Simulation summary

GGA-PBE run on cementite (Fe3C) (space group Pnma), (100) surface, 10.0 Å film finished: average nearest-neighbor distance = 1.961 Å, film thickness measured between the outermost atomic centers = 9.235 Å, minimum nearest-neighbour distance = 1.835 Å
r²SCAN run on (11-20) Sn2GeSeTe2 surface (space group No. 156), 4.3 Å film finished: average nearest-neighbor distance = 2.763 Å, film thickness measured between the outermost atomic centers = 2.039 Å, minimum nearest-neighbour distance = 2.574 Å
r²SCAN run on (001) scheelite-type LuVO4 surface, 5.5 Å film finished: average nearest-neighbor distance = 1.799 Å, film thickness measured between the outermost atomic centers = 4.535 Å, minimum nearest-neighbour distance = 1.696 Å
GGA-PBEsol run on CaO, (001)-oriented film, about 14 Å thick, with Sr for the outermost Ca finished: average nearest-neighbor distance = 2.386 Å, thickness between the outermost atoms = 12.21 Å, nearest-neighbour distance from a substitution site to the rest of the slab = 2.392 Å
GGA-PBE run on M'-YTaO4 (space group P2/c), (010) surface, 11.1 Å film finished: average nearest-neighbor distance = 1.971 Å, film thickness measured between the outermost atomic centers = 10.13 Å, minimum nearest-neighbour distance = 1.855 Å
GGA-PBE run on Ba2ZnMoO6 (space group Fm-3m), (110) surface, 11.6 Å film finished: average nearest-neighbor distance = 2.104 Å, film thickness measured between the outermost atomic centers = 11.24 Å, minimum nearest-neighbour distance = 1.777 Å
LDA run on (11-20) IrPtAu2 surface (space group No. 187), 8.3 Å film finished: average nearest-neighbor distance = 2.610 Å, film thickness measured between the outermost atomic centers = 7.063 Å, minimum nearest-neighbour distance = 2.461 Å
GGA-PBE run on (010) CoP2 surface (space group No. 14), 11.1 Å film finished: average nearest-neighbor distance = 2.179 Å, film thickness measured between the outermost atomic centers = 9.773 Å, minimum nearest-neighbour distance = 2.105 Å
GGA-PBE run on In2Ga3As5 (space group R3m), (11-20) surface, 8.4 Å film finished: average nearest-neighbor distance = 2.513 Å, film thickness measured between the outermost atomic centers = 7.182 Å, minimum nearest-neighbour distance = 2.463 Å
GGA-PBEsol run on (110) Mn2AuAl surface (space group No. 47), 4.5 Å film finished: average nearest-neighbor distance = 2.643 Å, film thickness measured between the outermost atomic centers = 2.468 Å, minimum nearest-neighbour distance = 2.609 Å
GGA-PBEsol run on zinc-blende GaP (space group F-43m), (110) surface, 11.5 Å film finished: average nearest-neighbor distance = 2.338 Å, film thickness measured between the outermost atomic centers = 10.05 Å, minimum nearest-neighbour distance = 2.321 Å
GGA-PBE run on (11-20) Cu2InAlO4 surface (space group No. 164), 7.8 Å film finished: average nearest-neighbor distance = 1.894 Å, film thickness measured between the outermost atomic centers = 6.752 Å, minimum nearest-neighbour distance = 1.800 Å
GGA-PBEsol run on TiSi, (100) film, about 10 Å thick, with V for the outermost Si finished: average nearest-neighbor distance = 2.346 Å, thickness between the outermost atoms = 8.128 Å
GGA-PBEsol run on (010) FeAsCl surface (space group No. 31), 17.2 Å film (remark: doubtful) finished: average nearest-neighbor distance = 2.226 Å, film thickness measured between the outermost atomic centers = 16.19 Å, minimum nearest-neighbour distance = 2.150 Å
PBE+D3(BJ) run on Sn2S3Se (space group Pm), sheet, 2 layers finished: average nearest-neighbor distance = 2.607 Å, thickness between the outermost atoms = 9.002 Å, avg. interlayer spacing = 5.892 Å
r²SCAN run on (11-20) NiCuSb2 surface (space group No. 164), 8.1 Å film finished: average nearest-neighbor distance = 2.512 Å, film thickness measured between the outermost atomic centers = 6.091 Å, minimum nearest-neighbour distance = 2.472 Å
GGA-PBE run on (010) NbW2Mo surface (space group No. 44), 4.5 Å film finished: average nearest-neighbor distance = 2.644 Å, film thickness measured between the outermost atomic centers = 2.455 Å, minimum nearest-neighbour distance = 2.585 Å
GGA-PBEsol run on (10-10) ZnTe surface (space group No. 181), 9.9 Å film finished: average nearest-neighbor distance = 2.604 Å, film thickness measured between the outermost atomic centers = 7.761 Å, minimum nearest-neighbour distance = 2.557 Å
GGA-PBEsol run on anatase-type ZrO2 (space group I41/amd), (110) surface, 5.6 Å film finished: average nearest-neighbor distance = 1.954 Å, film thickness measured between the outermost atomic centers = 4.577 Å, minimum nearest-neighbour distance = 1.930 Å
GGA-PBE run on (11-20) Ga2NAs surface (space group No. 156), 3.6 Å film finished: average nearest-neighbor distance = 2.003 Å, film thickness measured between the outermost atomic centers = 2.904 Å, minimum nearest-neighbour distance = 1.861 Å
GGA-PBE run on ZnO, (110)-oriented film, about 10 Å thick, with Cd for the outermost Zn finished: average nearest-neighbor distance = 2.013 Å, thickness between the outermost atoms = 8.632 Å, nearest-neighbour distance from a substitution site to the rest of the slab = 2.133 Å
GGA-PBEsol run on NiFe (space group R-3m), (10-10) surface, 5.7 Å film finished: average nearest-neighbor distance = 2.411 Å, film thickness measured between the outermost atomic centers = 4.825 Å, minimum nearest-neighbour distance = 2.392 Å
GGA-PBE run on (10-10) WAs surface (space group No. 186), 10.5 Å film finished: average nearest-neighbor distance = 2.538 Å, film thickness measured between the outermost atomic centers = 8.415 Å, minimum nearest-neighbour distance = 2.498 Å
PBE+D3(BJ) run on CuTeBr (space group Fddd), sheet, 1 layer finished: average nearest-neighbor distance = 2.507 Å, thickness between the outermost atoms = 3.232 Å, unit-cell parameter a = 5.163 Å, lattice constant b = 21.74 Å
GGA-PBE run on (11-20) ordered CdS0.6Se0.4 surface (space group No. 166), 5.9 Å film finished: average nearest-neighbor distance = 2.724 Å, film thickness measured between the outermost atomic centers = 4.059 Å, minimum nearest-neighbour distance = 2.675 Å
GGA-PBEsol run on (11-20) Ti2InC MAX phase surface, 7.8 Å film finished: average nearest-neighbor distance = 2.264 Å, film thickness measured between the outermost atomic centers = 6.139 Å, minimum nearest-neighbour distance = 1.986 Å
GGA-PBEsol run on Pd3P, (010)-oriented film, about 7 Å thick, with Sc for the outermost Pd finished: average nearest-neighbor distance = 2.357 Å, thickness between the outermost atoms = 6.538 Å, nearest-neighbour distance from a substitution site to the rest of the slab = 2.491 Å
GGA-PBEsol run on (110) ZrAlC2 surface (space group No. 123), 6.8 Å film finished: average nearest-neighbor distance = 2.165 Å, film thickness measured between the outermost atomic centers = 4.609 Å, minimum nearest-neighbour distance = 2.044 Å
GGA-PBEsol run on (100) PtNiSi2 surface (space group No. 31), 3.5 Å film finished: average nearest-neighbor distance = 2.352 Å, film thickness measured between the outermost atomic centers = 2.580 Å, minimum nearest-neighbour distance = 2.352 Å
GGA-PBE run on (111) face-centered cubic Pd surface, 9.1 Å film finished: average nearest-neighbor distance = 2.780 Å, film thickness measured between the outermost atomic centers = 6.814 Å, minimum nearest-neighbour distance = 2.774 Å
GGA-PBEsol run on (11-20) MoP surface (space group No. 187), 4.8 Å film finished: average nearest-neighbor distance = 2.396 Å, film thickness measured between the outermost atomic centers = 3.679 Å, minimum nearest-neighbour distance = 2.335 Å
GGA-PBEsol run on ScAlN2 (space group P3m1), (11-20) surface, 6.7 Å film finished: average nearest-neighbor distance = 1.888 Å, film thickness measured between the outermost atomic centers = 5.223 Å, minimum nearest-neighbour distance = 1.815 Å